DFT results

Crystal; Space group; Functional; Remark; Result
rhombohedral RuScMn₂O₆; R3; r2SCAN+U; -; mass density 5.25 g/cm3
tetragonal CdZr₃; I4/mmm; r2SCAN; -; "shear modulus G 44 GPa; elastic modulus 115 GPa"
tetragonal WHfSe; P4/nmm; the learned potential PET-MAD, at its own relaxed structure and not DFT's; -; "MLIP-relaxed volume 19.74 Å^3/atom; formation energy from a machine learning potential at its own optimized geometries -0.727 eV/atom; MLIP energy above competing phases (MLIP-relaxed structures) 140 meV/atom"
hexagonal AuYbSi; P6₃/mmc; r2SCAN; -; "maximum magnetic moment on an individual atom 0.32 μ_B; saturation magnetic polarisation Js 0.09 T; absolute DOS spin polarization at EF 75 %; min(E_non-FM) − EFM 1.7 meV per magnetic atom"
orthorhombic ferric oxychloride; Pca2₁; r2SCAN+U; -; magnetization M 0.00 μB per atom
orthorhombic AgCsSe; Cmcm; PBE; -; "mass density 4.53 g/cm3; formation energy ΔEcp relative to the most competing phases 17 meV/atom; energy of cohesion 2.67 eV/atom"
monoclinic CrMn₂RbO₆; C2/m; r2SCAN; the magnetic order is undecided; "maximum magnetic moment on an individual atom 2.56 μ_B; saturation magnetic polarisation Js 0.29 T; min(E_non-FM) − EFM -10 meV per magnetic atom"
ScNiSi; P63mc; r2SCAN; -; "mass density 4.89 g/cm3; formation energy ΔEcp relative to the most competing phases 82 meV/atom; energy of cohesion 5.28 eV/atom; DOS at the Fermi level 0.69 per eV per atom"
LuAcWO6; P6322; r2SCAN; -; ΔEf -3.22 eV/atom
orthorhombic Cr₅Li₆Na₄F₂₄; Fddd; r2SCAN+U; -; calculated band gap 1.92 eV
TaWNi2B2; P21/m; r2SCAN; -; ΔEf -0.52 eV/atom
hexagonal Ir₃USi₂; P6/mmm; PBE; -; ΔEf -0.66 eV/atom